First-principles data

We ran r2SCAN+rVV10 on a surface Hf atom (bonded to 4 O and 2 F, and to F of the adsorbate; 1.1 Å below the adsorbate-free surface's top heavy atom) beside intact adsorbed CHF3 on fluorinated (001)-oriented m-HfO<sub>2</sub> slab with 7.6 bridge-bonded F atoms per nm² (θ = 0.95 nm⁻²) (remark: one of several forms of this termination; the surface is metastable, as it has a lower form) and found that its minimum Hf–O bond length is 1.93 Å, its d<sub>max</sub>(Hf–O) is 2.20 Å, its minimum Hf–F bond length is 2.09 Å, its d<sub>max</sub>(Hf–F) is 2.16 Å and its substrate–adsorbate bond distance d(Hf–F) is 2.39 Å.